r2SCAN+rVV10 run on monoclinic PdNi₂Sn₄ (C2/m) finished: ΔH_f = -0.30 eV per atom
LDA run on rhombohedral Sn₂Te₃ (R3̄m), isolated sheet, 1 layer thick finished: ΔH_f = -0.14 eV per atom
LAK run on orthorhombic Hf₅Ru₆Sn (Immm) (remark: doubtful: it includes the strain energy of another functional's geometry) finished: ΔH_f = -0.86 eV per atom
HSE06 run on tetragonal Fe₅Pt₄Pd (P4/mmm) (remark: doubtful: it includes the strain energy of another functional's geometry) finished: ΔH_f = -0.49 eV per atom
r2SCAN+D3(BJ) run on monoclinic Sb₃AsS₆ (P2₁/m), isolated sheet, 1 layer thick (remark: doubtful: it includes the strain energy of another functional's geometry) finished: ΔH_f = -0.21 eV per atom
LDA run on rhombohedral Cd₂Zn₃S₃Se₂ (R3m) finished: ΔH_f = -0.70 eV per atom
PBEsol run on hexagonal TaW₂ (P6₃/mmc) finished: ΔH_f = 0.10 eV per atom
r²SCAN run on tetragonal SrZn₂Ge₂ (P4/nmm) finished: ΔH_f = -0.42 eV per atom